Task: estimate the PBE0-D3(BJ)//ωB97X-D3(BJ) result for the fragmentation of an isolated TeO2(OH)2 molecule into TeO2(OH)⁻ and OH upon electron attachment (remark: not checked against measurements).
Answer: 0 K thermochemical threshold energy -1.25 eV

Q: What does ωB97M-V//ωB97X-D3(BJ) give for the CF3CFCF2CF2CF2CF3 + F⁺ + 2e⁻ channel in the electron ionization of gas-phase C6F14 (parent molecule: perfluorohexane)?
A: The 0 K thermochemical threshold energy is 22.34 eV.

Task: estimate the CCSD(T)//ωB97X-D3(BJ) result for the TiCl3 + F⁺ + 2e⁻ channel in the electron ionization of gas-phase TiFCl3 (remark: not checked against measurements; some of this molecule's thresholds have a large triples correction).
Answer: 0 K thermochemical threshold energy 22.91 eV

Task: estimate the ωB97M-V//ωB97X-D3(BJ) result for the gas-phase ion-pair formation e⁻ + Ga(EtCp)Me2 → Ga(EtCp)Me⁺ + CH3⁻ + e⁻ (remark: not checked against measurements).
Answer: 0 K thermochemical threshold energy 8.24 eV

Task: estimate the CCSD(T)//ωB97X-D3(BJ) result for the Br⁻ + TiBr3⁺ ion-pair channel of gas-phase TiBr4 under electron impact (remark: not checked against measurements; some of this molecule's thresholds have a large triples correction).
Answer: 0 K thermochemical threshold energy 8.59 eV

Q: What does PBE0-D3(BJ)//ωB97X-D3(BJ) give for the gas-phase dissociative ionization e⁻ + tBuNH2 → (CH3)2CNH2 + CH3⁺ + 2 e⁻ (parent molecule: tert-butylamine)?
A: The 0 K thermochemical threshold energy is 13.24 eV.

Task: estimate the r2SCAN-D4//ωB97X-D3(BJ) result for the gas-phase dissociative electron attachment e⁻ + SiCl(OMe)2 → Si(OMe)2 + Cl⁻ (remark: not checked against measurements).
Answer: 0 K thermochemical threshold energy -0.53 eV

Task: estimate the B2GP-PLYP-D3(BJ)//ωB97X-D3(BJ) result for the gas-phase dissociative ionization e⁻ + Zr(OEt)3 → Zr(OEt)2 + OEt⁺ (rearranged) + 2 e⁻ (remark: not checked against measurements; a ground state's spin is unsure).
Answer: 0 K thermochemical threshold energy 11.57 eV

Q: What does ωB97M-V//ωB97X-D3(BJ) give for the gas-phase dissociative ionization e⁻ + Nb(NtBu)H3 → NbH3 + NtBu⁺ (rearranged) + 2 e⁻ (remark: not checked against measurements; unsure, as CCSD(T) disagrees; the double hybrid and the other functionals disagree; a structure keeps a stray imaginary mode)?
A: The 0 K thermochemical threshold energy is 11.77 eV.

Q: What does B2GP-PLYP-D3(BJ)//ωB97X-D3(BJ) give for the gas-phase dissociative ionization e⁻ + Ni(CO)(PMe3) → Ni(CO) + PMe3⁺ + 2 e⁻ (remark: not checked against measurements)?
A: The 0 K thermochemical threshold energy is 9.87 eV.

Task: estimate the CCSD(T)//ωB97X-D3(BJ) result for the gas-phase dissociative electron attachment e⁻ + GeH3(OiPr) → GeH2(OiPr) + H⁻ (remark: not checked against measurements).
Answer: 0 K thermochemical threshold energy 2.81 eV

Q: What does r2SCAN-D4//ωB97X-D3(BJ) give for the gas-phase dissociative electron attachment e⁻ + CoCl2(OMe2) → CoCl(OMe2) + Cl⁻ (remark: not checked against measurements)?
A: The 0 K thermochemical threshold energy is 0.21 eV.

Task: estimate the r2SCAN-D4//ωB97X-D3(BJ) result for the gas-phase ion-pair formation e⁻ + InF2 → InF⁺ + F⁻ + e⁻ (remark: not checked against measurements).
Answer: 0 K thermochemical threshold energy 9.35 eV

Q: What does ωB97M-V//ωB97X-D3(BJ) give for the gas-phase ion-pair formation e⁻ + Cl2O → ClO⁺ + Cl⁻ + e⁻ (remark: not checked against measurements)?
A: The 0 K thermochemical threshold energy is 8.68 eV.

Task: estimate the B2GP-PLYP-D3(BJ)//ωB97X-D3(BJ) result for the gas-phase dissociative electron attachment e⁻ + WClBr3 → WBr3 + Cl⁻ (remark: not checked against measurements).
Answer: 0 K thermochemical threshold energy 0.50 eV

Task: estimate the r2SCAN-D4//ωB97X-D3(BJ) result for the fragmentation of an isolated Hf(SiH3)4 molecule into Hf(SiH3)3⁻ and SiH3 upon electron attachment (remark: not checked against measurements; a ground state's spin is unsure).
Answer: 0 K thermochemical threshold energy 0.78 eV